Compound  System  Theory  Remark  Result
free-standing (111) slab of polar orthorhombic (Pca21) Hf0.5Zr0.5O2 with 5 cation layers  polar axis c, Hf and Zr in alternate planes, with 4 HF taken up on each face per 45 Å² cell  PBEsol on r2SCAN+rVV10 geometries  not checked against measurements; some molecules are loosely bound and turn easily; sensitive to the arrangement of H  E_vac(P+ face) − E_vac(P− face) -2.99 eV
a free-standing (111) film of 2 cation layers cut from polar orthorhombic (Pca21) ZrO2  polar axis c, with 4 H2O taken up on each face and 1 × (H⁺ taken off on the positive face and H⁺ added on the negative face) per 46 Å² cell  r2SCAN+rVV10  not checked against measurements; some molecules are loosely bound and turn easily; sensitive to the arrangement of H  E_vac(P+ face) − E_vac(P− face) 0.65 eV; ionization potential change ΔI compared with the bare slab (bulk valence band top to vacuum level, both faces averaged) -1.38 eV